r2SCAN+rVV10 predicts that Zn5MnZr5Hf (Imm2, no. 44) (remark: doubtful: it includes the strain energy of another functional's geometry) has an energy of mixing from Zr6MnZn5 and Hf6MnZn5 in the Immm structure of -1.748 meV/atom.